Relaxed structures from a DFT study of vanadium (V, which isn't a vacancy) on Si's site in SiC (P63mc)

They can include metastable forms and reference structures, such as a clean host or a free molecule. Learned potentials proposed many of the starting structures, and made any amorphous part.

A periodic cell (C200Si199V, charge -1, net moment 2 μB), relaxed in HSE06:
400
Lattice="15.3638 0 0 -7.6819 13.3055 0 0 0 20.1123" pbc="T T T"
Si 6.144 0.001 0.002
Si 9.218 0.001 0.001
Si 12.292 0.001 0.002
Si 1.536 2.661 0.019
Si 7.682 2.663 -0.001
Si 10.754 2.663 -0.001
Si -3.074 5.323 -0.001
Si 6.146 5.323 -0.001
Si 9.218 5.323 -0.001
Si -4.61 7.983 -0.001
Si -1.538 7.983 -0.001
Si 1.536 7.982 0.002
Si 4.61 7.983 -0.001
Si 7.682 7.983 -0.001
Si -6.146 10.644 -0.001
Si -3.074 10.644 -0.001
Si -0.001 10.644 0.001
Si 3.073 10.644 0.001
Si 6.146 10.644 -0.001
C 6.145 0 1.886
C 9.218 0.001 1.886
C 12.291 0 1.886
C 1.536 2.661 1.914
C 4.619 2.665 1.871
C 7.684 2.663 1.883
C 10.752 2.663 1.883
C 13.817 2.665 1.871
C -3.075 5.323 1.883
C -0.009 5.329 1.871
C 3.081 5.329 1.871
C 6.147 5.323 1.883
C 9.218 5.323 1.884
C -4.61 7.983 1.884
C -1.539 7.985 1.883
C 1.536 7.983 1.886
C 4.611 7.985 1.883
C 7.682 7.983 1.884
C -6.146 10.643 1.883
C -3.073 10.642 1.883
C -0.001 10.644 1.886
C 3.073 10.644 1.886
C 6.145 10.642 1.883
C -4.608 13.295 1.871
C 7.68 13.295 1.871
Si -0.025 1.76 2.517
Si 3.097 1.76 2.517
Si 6.147 1.777 2.517
Si 9.218 1.776 2.515
Si 12.289 1.777 2.517
Si -1.535 4.434 2.513
Si 4.607 4.434 2.513
Si 7.682 4.436 2.514
Si 10.754 4.436 2.514
Si 1.536 4.464 2.517
Si -3.073 7.096 2.514
Si -0.004 7.097 2.517
Si 3.076 7.097 2.517
Si 6.145 7.096 2.514
Si 9.218 7.097 2.514
Si -4.61 9.758 2.514
Si -1.538 9.757 2.515
Si 1.536 9.757 2.516
Si 4.61 9.757 2.515
Si 7.682 9.757 2.514
Si -6.146 12.421 2.513
Si -3.075 12.416 2.517
Si -0.001 12.419 2.516
Si 3.073 12.419 2.516
Si 6.147 12.416 2.517
C -0.13 1.699 4.356
C 3.202 1.699 4.356
C 6.174 1.776 4.407
C 9.218 1.774 4.406
C 12.262 1.776 4.407
C -1.538 4.436 4.404
C 4.61 4.436 4.404
C 7.684 4.437 4.406
C 10.752 4.437 4.406
C 1.536 4.585 4.356
C -3.076 7.098 4.406
C -0.016 7.121 4.407
C 3.088 7.121 4.407
C 6.148 7.098 4.406
C 9.218 7.097 4.406
C -4.61 9.755 4.406
C -1.537 9.758 4.406
C 1.536 9.76 4.406
C 4.609 9.758 4.406
C 7.682 9.755 4.406
C -6.146 12.417 4.404
C -3.06 12.393 4.407
C 0.002 12.417 4.406
C 3.07 12.417 4.406
C 6.132 12.393 4.407
Si 6.146 0 5.024
Si 9.218 0.001 5.026
Si 12.29 0 5.024
V 1.536 2.662 4.962
Si 4.624 2.65 5.022
Si 7.69 2.662 5.028
Si 10.746 2.662 5.028
Si 13.812 2.65 5.022
Si -3.071 5.321 5.025
Si 0.002 5.341 5.022
Si 3.07 5.341 5.022
Si 6.143 5.321 5.025
Si 9.218 5.323 5.027
Si -4.61 7.983 5.027
Si -1.541 7.991 5.028
Si 1.536 7.984 5.024
Si 4.613 7.991 5.028
Si 7.682 7.983 5.027
Si -6.146 10.648 5.025
Si -3.069 10.637 5.028
Si -0.001 10.644 5.026
Si 3.073 10.644 5.026
Si 6.141 10.637 5.028
Si -4.592 13.299 5.022
Si 7.665 13.299 5.022
C 6.145 0 6.913
C 9.218 0.001 6.914
C 12.291 0 6.913
C 4.612 2.662 6.915
C 7.684 2.663 6.916
C 10.752 2.663 6.916
C 13.824 2.662 6.915
C -3.074 5.323 6.914
C -0.003 5.325 6.915
C 3.075 5.325 6.915
C 6.146 5.323 6.914
C 9.218 5.323 6.914
C -4.61 7.983 6.915
C -1.539 7.985 6.916
C 1.536 7.983 6.913
C 4.612 7.985 6.916
C 7.682 7.983 6.915
C -6.146 10.644 6.914
C -3.073 10.642 6.916
C -0.001 10.644 6.914
C 3.073 10.644 6.914
C 6.146 10.642 6.916
C -4.609 13.302 6.915
C 7.681 13.302 6.915
C 1.536 2.661 7.014
Si 1.536 0.897 7.548
Si 4.604 0.89 7.539
Si 7.68 0.888 7.54
Si 10.756 0.888 7.54
Si 13.832 0.89 7.539
Si 0.008 3.543 7.548
Si 3.064 3.543 7.548
Si 6.143 3.547 7.541
Si 9.218 3.549 7.543
Si 12.293 3.547 7.541
Si -1.534 6.208 7.541
Si 1.536 6.204 7.539
Si 4.606 6.208 7.541
Si 7.681 6.209 7.541
Si 10.755 6.209 7.541
Si -3.073 8.87 7.543
Si 0 8.869 7.54
Si 3.073 8.869 7.54
Si 6.146 8.87 7.543
Si 9.218 8.872 7.541
Si -4.609 11.535 7.541
Si -1.538 11.532 7.54
Si 1.536 11.532 7.54
Si 4.61 11.532 7.54
Si 7.682 11.535 7.541
C 1.536 0.874 9.45
C 4.608 0.888 9.436
C 7.682 0.887 9.434
C 10.754 0.887 9.434
C 13.828 0.888 9.436
C 6.148 3.549 9.436
C 9.218 3.549 9.436
C 12.288 3.549 9.436
C -0.012 3.555 9.45
C 3.084 3.555 9.45
C -1.538 6.211 9.436
C 1.536 6.208 9.436
C 4.611 6.211 9.436
C 7.682 6.21 9.435
C 10.754 6.21 9.435
C -3.074 8.87 9.436
C 0 8.871 9.434
C 3.072 8.871 9.434
C 6.146 8.87 9.436
C 9.218 8.87 9.435
C -4.609 11.529 9.436
C -1.537 11.532 9.434
C 1.536 11.532 9.434
C 4.609 11.532 9.434
C 7.681 11.529 9.436
Si 1.536 2.661 10.045
Si 6.143 0.001 10.054
Si 9.218 0.001 10.053
Si 12.293 0.001 10.054
Si -1.538 2.663 10.058
Si 4.61 2.663 10.058
Si 7.681 2.662 10.054
Si 10.755 2.662 10.054
Si -3.073 5.322 10.054
Si -0.002 5.322 10.058
Si 3.075 5.322 10.058
Si 6.145 5.322 10.054
Si 9.218 5.323 10.054
Si -4.61 7.983 10.054
Si -1.537 7.983 10.054
Si 1.536 7.981 10.054
Si 4.609 7.983 10.054
Si 7.682 7.983 10.054
Si -6.146 10.645 10.054
Si -3.074 10.645 10.054
Si -0.001 10.644 10.053
Si 3.073 10.644 10.053
Si 6.146 10.645 10.054
Si -7.681 13.304 10.058
Si -4.611 13.304 10.058
C 3.075 -0.001 11.946
C 6.146 0 11.942
C 9.218 0 11.941
C 12.29 0 11.942
C 15.361 -0.001 11.946
C 1.536 2.661 11.941
C 4.611 2.66 11.946
C 7.682 2.661 11.942
C 10.754 2.661 11.942
C 13.825 2.66 11.946
C -3.073 5.323 11.942
C 0 5.325 11.946
C 3.073 5.325 11.946
C 6.145 5.323 11.942
C 9.218 5.323 11.942
C -4.61 7.984 11.942
C -1.536 7.984 11.942
C 1.536 7.984 11.942
C 4.608 7.984 11.942
C 7.682 7.984 11.942
C -6.146 10.645 11.942
C -3.072 10.645 11.942
C 0 10.645 11.941
C 3.072 10.645 11.941
C 6.145 10.645 11.942
Si 0.001 1.775 12.569
Si 3.072 1.775 12.569
Si 6.145 1.774 12.571
Si 9.218 1.774 12.569
Si 12.291 1.774 12.571
Si -1.536 4.435 12.57
Si 1.536 4.434 12.569
Si 4.608 4.435 12.571
Si 7.681 4.435 12.569
Si 10.755 4.435 12.569
Si -3.073 7.097 12.569
Si 0 7.097 12.571
Si 3.072 7.097 12.571
Si 6.145 7.097 12.569
Si 9.218 7.097 12.569
Si -4.609 9.758 12.569
Si -1.536 9.758 12.569
Si 1.536 9.758 12.569
Si 4.609 9.758 12.569
Si 7.681 9.758 12.569
Si -6.146 12.419 12.57
Si -3.073 12.419 12.571
Si 0 12.419 12.569
Si 3.072 12.419 12.569
Si 6.145 12.419 12.571
C 0 1.774 14.463
C 3.072 1.774 14.463
C 6.146 1.774 14.464
C 9.218 1.774 14.462
C 12.29 1.774 14.464
C -1.537 4.436 14.463
C 1.536 4.435 14.463
C 4.609 4.436 14.463
C 7.682 4.435 14.461
C 10.754 4.435 14.461
C -3.073 7.097 14.461
C 0 7.097 14.464
C 3.072 7.097 14.464
C 6.145 7.097 14.461
C 9.218 7.097 14.462
C -4.609 9.758 14.461
C -1.536 9.758 14.462
C 1.536 9.758 14.462
C 4.608 9.758 14.462
C 7.681 9.758 14.461
C -6.146 12.418 14.463
C -3.072 12.418 14.464
C 0 12.419 14.462
C 3.072 12.419 14.462
C 6.144 12.418 14.464
Si 0 0.001 15.084
Si 3.072 0.001 15.084
Si 6.146 0 15.084
Si 9.218 0 15.083
Si 12.29 0 15.084
Si -1.536 2.661 15.084
Si 1.536 2.661 15.084
Si 4.608 2.661 15.084
Si 7.682 2.661 15.083
Si 10.754 2.661 15.083
Si -3.073 5.323 15.082
Si 0 5.322 15.084
Si 3.072 5.322 15.084
Si 6.145 5.323 15.082
Si 9.218 5.322 15.082
Si -4.609 7.984 15.082
Si -1.536 7.984 15.083
Si 1.536 7.984 15.084
Si 4.608 7.984 15.083
Si 7.681 7.984 15.082
Si -6.146 10.645 15.082
Si -3.072 10.645 15.083
Si 0 10.645 15.083
Si 3.072 10.645 15.083
Si 6.145 10.645 15.083
C 0 0 16.969
C 3.072 0 16.969
C 6.146 0 16.969
C 9.218 0 16.969
C 12.29 0 16.969
C -1.537 2.662 16.969
C 1.536 2.661 16.969
C 4.609 2.662 16.969
C 7.682 2.661 16.968
C 10.754 2.661 16.968
C -3.074 5.323 16.967
C -0.001 5.322 16.969
C 3.073 5.322 16.969
C 6.146 5.323 16.967
C 9.218 5.323 16.968
C -4.61 7.983 16.968
C -1.537 7.984 16.968
C 1.536 7.984 16.969
C 4.609 7.984 16.968
C 7.682 7.983 16.968
C -6.146 10.644 16.967
C -3.073 10.644 16.968
C 0 10.645 16.969
C 3.072 10.645 16.969
C 6.145 10.644 16.968
Si 1.536 0.889 17.601
Si 4.609 0.887 17.599
Si 7.681 0.887 17.599
Si 10.754 0.887 17.599
Si 13.827 0.887 17.599
Si 0.001 3.548 17.601
Si 3.071 3.548 17.601
Si 6.146 3.549 17.597
Si 9.218 3.549 17.598
Si 12.29 3.549 17.597
Si -1.538 6.21 17.597
Si 1.536 6.21 17.599
Si 4.61 6.21 17.597
Si 7.682 6.21 17.598
Si 10.754 6.21 17.598
Si -3.073 8.87 17.598
Si 0 8.87 17.599
Si 3.072 8.87 17.599
Si 6.145 8.87 17.598
Si 9.218 8.87 17.598
Si -4.61 11.531 17.597
Si -1.537 11.532 17.599
Si 1.536 11.532 17.6
Si 4.609 11.532 17.599
Si 7.682 11.531 17.597
C 1.536 0.889 19.492
C 4.609 0.887 19.487
C 7.682 0.887 19.49
C 10.754 0.887 19.49
C 13.827 0.887 19.487
C 0.001 3.548 19.492
C 3.071 3.548 19.492
C 9.218 3.549 19.488
C 6.148 3.55 19.484
C 12.288 3.55 19.484
C -1.54 6.211 19.484
C 1.536 6.21 19.487
C 4.612 6.211 19.484
C 7.682 6.21 19.488
C 10.754 6.21 19.488
C -3.074 8.87 19.488
C 0 8.871 19.49
C 3.073 8.871 19.49
C 6.146 8.87 19.488
C 9.218 8.87 19.488
C -4.61 11.528 19.484
C -1.537 11.532 19.49
C 1.536 11.532 19.491
C 4.609 11.532 19.49
C 7.682 11.528 19.484
Si 4.612 2.663 20.109
Si 13.824 2.663 20.109
Si -0.004 5.324 20.109
Si 3.076 5.324 20.109
Si -4.61 13.302 20.109
Si 7.682 13.302 20.109

A periodic cell (C200Si199V, charge +1), relaxed in DD-r2SCAN (15.1% exact exchange):
400
Lattice="15.3472 0 0 -7.6736 13.291 0 0 0 20.0951" pbc="T T T"
Si 6.138 0 -0.002
Si -1.535 2.659 -0.002
Si -3.07 10.633 -0.002
Si -0.001 10.633 -0.002
C 0 0.002 1.883
C 3.07 0 1.882
C 6.138 0.001 1.883
C 9.207 0 1.882
C 12.277 0.002 1.883
C -1.535 2.659 1.883
C 1.533 2.658 1.883
C 4.603 2.656 1.883
C 7.674 2.656 1.883
C 10.743 2.658 1.883
C -3.069 5.317 1.883
C -0.002 5.317 1.883
C 3.064 5.314 1.883
C 6.138 5.286 1.876
C 9.212 5.314 1.883
C -4.602 7.975 1.883
C -1.535 7.976 1.882
C 1.531 7.975 1.883
C 4.577 7.99 1.876
C 7.699 7.99 1.876
C -6.138 10.635 1.883
C -3.07 10.633 1.883
C 0 10.633 1.883
C 3.067 10.635 1.883
C 6.138 10.639 1.883
Si -0.002 1.773 2.513
Si 3.064 1.769 2.514
Si 6.138 1.769 2.515
Si 9.213 1.769 2.514
Si 12.279 1.773 2.513
Si -1.535 4.429 2.513
Si 1.525 4.426 2.514
Si 4.579 4.417 2.523
Si 7.698 4.417 2.523
Si 10.752 4.426 2.514
Si -3.065 7.086 2.514
Si -0.006 7.086 2.514
Si 3.044 7.075 2.523
V 6.138 7.089 2.511
Si 9.232 7.074 2.523
Si -4.602 9.749 2.515
Si -1.535 9.748 2.513
Si 1.531 9.749 2.515
Si 4.604 9.776 2.523
Si 7.673 9.776 2.523
Si -6.139 12.411 2.514
Si -3.069 12.405 2.513
Si -0.001 12.405 2.513
Si 3.068 12.411 2.514
Si 6.138 12.416 2.514
C -0.001 1.773 4.402
C 3.067 1.771 4.403
C 6.138 1.772 4.403
C 9.209 1.771 4.403
C 12.278 1.773 4.403
C -1.535 4.43 4.402
C 1.533 4.43 4.403
C 4.599 4.426 4.405
C 7.677 4.426 4.405
C 10.744 4.43 4.403
C -3.068 7.088 4.403
C -0.002 7.088 4.403
C 3.062 7.088 4.405
C 6.138 7.089 4.413
C 9.214 7.088 4.405
C -4.604 9.747 4.403
C -1.535 9.747 4.403
C 1.534 9.747 4.403
C 4.601 9.753 4.405
C 7.675 9.753 4.405
C -6.139 12.407 4.403
C -3.07 12.405 4.403
C 0 12.405 4.403
C 3.069 12.407 4.403
C 6.138 12.407 4.403
Si 0 0.003 5.026
Si 3.07 0 5.026
Si 9.207 0 5.026
Si 12.277 0.003 5.026
Si 4.601 2.649 5.029
Si 7.675 2.649 5.029
Si -1.535 2.659 5.026
Si 1.532 2.657 5.026
Si 10.744 2.657 5.026
Si -3.068 5.316 5.026
Si -0.003 5.316 5.026
Si 3.062 5.313 5.032
Si 6.138 5.285 5.028
Si 9.215 5.313 5.032
Si -4.595 7.978 5.029
Si -1.535 7.976 5.026
Si 1.525 7.978 5.029
Si 4.576 7.991 5.028
Si 7.701 7.991 5.028
Si -6.132 10.64 5.029
Si -3.068 10.634 5.026
Si -0.003 10.634 5.026
Si 3.062 10.64 5.029
Si 6.138 10.641 5.032
Si -1.535 13.289 5.026
C -0.001 0.001 6.908
C 3.069 0 6.908
C 6.138 0 6.908
C 9.208 0 6.908
C 12.277 0.001 6.908
C -1.535 2.659 6.908
C 1.534 2.658 6.908
C 4.603 2.658 6.909
C 7.674 2.658 6.909
C 10.743 2.658 6.908
C -3.07 5.317 6.908
C -0.001 5.317 6.908
C 3.068 5.316 6.909
C 6.138 5.317 6.904
C 9.209 5.316 6.909
C -4.603 7.975 6.909
C -1.535 7.975 6.908
C 1.533 7.975 6.909
C 4.604 7.975 6.904
C 7.673 7.975 6.904
C -6.139 10.634 6.909
C -3.07 10.633 6.908
C -0.001 10.633 6.908
C 3.068 10.634 6.909
C 6.138 10.634 6.909
Si 1.534 0.886 7.539
Si 4.604 0.884 7.539
Si 7.673 0.884 7.539
Si 10.742 0.886 7.539
Si 13.812 0.887 7.538
Si -0.001 3.544 7.538
Si 3.067 3.543 7.539
Si 6.138 3.54 7.539
Si 9.209 3.543 7.539
Si 12.278 3.544 7.538
Si -1.535 6.203 7.538
Si 1.532 6.203 7.539
Si 4.601 6.202 7.537
Si 7.675 6.202 7.537
Si 10.745 6.203 7.539
Si -3.068 8.862 7.539
Si -0.002 8.862 7.539
Si 3.064 8.864 7.539
Si 6.138 8.864 7.537
Si 9.212 8.864 7.539
Si -4.603 11.52 7.539
Si -1.535 11.519 7.539
Si 1.532 11.52 7.539
Si 4.602 11.522 7.539
Si 7.674 11.522 7.539
C 1.534 0.886 9.427
C 4.604 0.886 9.427
C 7.673 0.886 9.427
C 10.742 0.886 9.427
C 13.812 0.887 9.427
C -0.001 3.545 9.427
C 3.069 3.545 9.427
C 6.138 3.545 9.425
C 9.208 3.545 9.427
C 12.277 3.545 9.427
C -1.535 6.203 9.427
C 1.534 6.203 9.427
C 4.604 6.203 9.424
C 7.673 6.203 9.424
C 10.743 6.203 9.427
C -3.07 8.861 9.427
C -0.001 8.861 9.427
C 3.069 8.861 9.425
C 6.138 8.861 9.424
C 9.207 8.861 9.425
C -4.604 11.519 9.427
C -1.535 11.519 9.427
C 1.534 11.519 9.427
C 4.604 11.519 9.427
C 7.673 11.519 9.427
Si -0.001 0.001 10.048
Si 3.069 0 10.049
Si 6.138 0 10.049
Si 9.208 0 10.049
Si 12.277 0.001 10.048
Si -1.535 2.659 10.048
Si 1.534 2.658 10.048
Si 4.603 2.658 10.048
Si 7.674 2.658 10.048
Si 10.743 2.658 10.048
Si -3.069 5.316 10.048
Si -0.001 5.316 10.048
Si 3.068 5.316 10.048
Si 6.138 5.317 10.047
Si 9.208 5.316 10.048
Si -4.604 7.975 10.048
Si -1.535 7.975 10.049
Si 1.533 7.975 10.048
Si 4.604 7.975 10.047
Si 7.673 7.975 10.047
Si -6.139 10.634 10.048
Si -3.07 10.633 10.049
Si -0.001 10.633 10.049
Si 3.069 10.634 10.048
Si 6.138 10.634 10.048
C 0 0 11.931
C 3.069 0 11.932
C 6.138 0 11.932
C 9.208 0 11.932
C 12.277 0 11.931
C -1.535 2.659 11.932
C 1.534 2.659 11.931
C 4.604 2.659 11.931
C 7.673 2.659 11.931
C 10.742 2.659 11.931
C -3.07 5.317 11.931
C -0.001 5.317 11.931
C 3.069 5.317 11.931
C 6.138 5.317 11.93
C 9.208 5.317 11.93
C -4.605 7.975 11.931
C -1.535 7.975 11.932
C 1.534 7.975 11.931
C 4.604 7.975 11.93
C 7.673 7.975 11.93
C -6.139 10.633 11.931
C -3.07 10.633 11.932
C -0.001 10.633 11.932
C 3.069 10.633 11.931
C 6.138 10.633 11.931
Si -0.001 1.773 12.56
Si 3.069 1.772 12.559
Si 6.138 1.772 12.559
Si 9.208 1.772 12.559
Si 12.277 1.773 12.56
Si -1.535 4.431 12.56
Si 1.534 4.431 12.559
Si 4.603 4.43 12.558
Si 7.673 4.43 12.558
Si 10.743 4.431 12.559
Si -3.07 7.089 12.559
Si -0.001 7.089 12.559
Si 3.069 7.089 12.558
Si 6.138 7.089 12.557
Si 9.208 7.089 12.558
Si -4.604 9.747 12.559
Si -1.535 9.747 12.56
Si 1.534 9.747 12.559
Si 4.603 9.748 12.558
Si 7.673 9.748 12.558
Si -6.139 12.406 12.559
Si -3.07 12.405 12.56
Si -0.001 12.405 12.56
Si 3.069 12.406 12.559
Si 6.138 12.406 12.559
C -0.001 1.773 14.45
C 3.069 1.772 14.45
C 6.138 1.772 14.45
C 9.208 1.773 14.45
C 12.277 1.773 14.45
C -1.535 4.431 14.45
C 1.534 4.431 14.449
C 4.603 4.431 14.449
C 7.673 4.431 14.449
C 10.743 4.431 14.449
C -3.07 7.089 14.45
C -0.001 7.089 14.45
C 3.069 7.089 14.449
C 6.138 7.089 14.448
C 9.208 7.089 14.449
C -4.605 9.747 14.45
C 1.534 9.747 14.45
C 4.604 9.747 14.449
C 7.673 9.747 14.449
C -6.139 12.405 14.45
C 3.069 12.405 14.45
C 6.138 12.406 14.449
C -1.535 9.747 14.45
C -3.07 12.405 14.45
C -0.001 12.405 14.45
Si 0 0.001 15.069
Si 3.069 0 15.069
Si 6.138 0 15.069
Si 9.208 0 15.069
Si 12.277 0.001 15.069
Si -1.535 2.659 15.069
Si 1.534 2.658 15.069
Si 4.603 2.658 15.068
Si 7.673 2.658 15.068
Si 10.743 2.658 15.069
Si -3.07 5.317 15.069
Si -0.001 5.317 15.069
Si 3.068 5.316 15.067
Si 6.138 5.316 15.065
Si 9.209 5.316 15.067
Si -4.604 7.975 15.068
Si -1.535 7.975 15.069
Si 1.534 7.975 15.068
Si 4.603 7.975 15.065
Si 7.674 7.975 15.065
Si -6.139 10.634 15.068
Si -3.07 10.633 15.069
Si -0.001 10.633 15.069
Si 3.068 10.634 15.068
Si 6.138 10.634 15.067
C -0.001 0.001 16.955
C 3.069 0 16.955
C 6.138 0 16.955
C 9.208 0 16.955
C 12.277 0.001 16.955
C -1.535 2.659 16.955
C 1.534 2.659 16.955
C 4.603 2.658 16.955
C 7.673 2.658 16.955
C 10.743 2.659 16.955
C -3.07 5.317 16.955
C -0.001 5.317 16.955
C 3.068 5.316 16.953
C 6.138 5.316 16.953
C 9.209 5.316 16.953
C -4.604 7.975 16.955
C -1.535 7.975 16.955
C 1.534 7.975 16.955
C 4.603 7.975 16.953
C 7.673 7.975 16.953
C -6.139 10.634 16.954
C -3.07 10.633 16.955
C -0.001 10.633 16.955
C 3.069 10.634 16.954
C 6.138 10.635 16.953
Si 1.534 0.886 17.581
Si 4.604 0.886 17.581
Si 7.673 0.886 17.581
Si 10.742 0.886 17.581
Si 13.812 0.887 17.582
Si -0.001 3.544 17.582
Si 3.068 3.544 17.58
Si 6.138 3.542 17.575
Si 9.209 3.544 17.58
Si 12.278 3.544 17.582
Si -1.535 6.203 17.581
Si 1.533 6.203 17.58
Si 4.601 6.201 17.571
Si 7.676 6.201 17.571
Si 10.744 6.203 17.58
Si -3.069 8.862 17.581
Si -0.001 8.862 17.581
Si 3.067 8.862 17.575
Si 6.138 8.864 17.571
Si 9.21 8.862 17.575
Si -4.604 11.52 17.581
Si -1.535 11.519 17.582
Si 1.533 11.52 17.581
Si 4.603 11.521 17.58
Si 7.673 11.521 17.58
C 1.534 0.886 19.473
C 4.604 0.887 19.473
C 7.673 0.887 19.473
C 10.742 0.886 19.473
C 13.812 0.887 19.473
C -0.001 3.545 19.473
C 3.069 3.545 19.473
C 6.138 3.544 19.472
C 9.208 3.545 19.473
C 12.277 3.545 19.473
C -1.535 6.203 19.473
C 1.534 6.203 19.473
C 4.602 6.202 19.468
C 7.675 6.202 19.468
C 10.743 6.203 19.473
C -3.07 8.861 19.473
C 0 8.861 19.473
C 3.068 8.862 19.472
C 6.138 8.863 19.468
C 9.209 8.862 19.472
C -4.605 11.519 19.473
C -1.535 11.519 19.474
C 1.534 11.519 19.473
C 4.604 11.52 19.473
C 7.673 11.519 19.473
Si -0.001 0.003 20.093
Si 3.069 0.001 20.092
Si 9.208 0.001 20.092
Si 12.277 0.003 20.093
Si 1.532 2.658 20.093
Si 4.601 2.657 20.091
Si 7.676 2.657 20.091
Si 10.744 2.658 20.093
Si -3.068 5.316 20.093
Si -0.002 5.316 20.093
Si 3.064 5.314 20.09
Si 6.138 5.317 20.062
Si 9.213 5.314 20.09
Si -4.602 7.974 20.091
Si -1.535 7.975 20.092
Si 1.531 7.974 20.091
Si 4.604 7.975 20.062
Si 7.673 7.975 20.062
Si -6.139 10.637 20.091
Si 3.068 10.637 20.091
Si 6.138 10.639 20.09
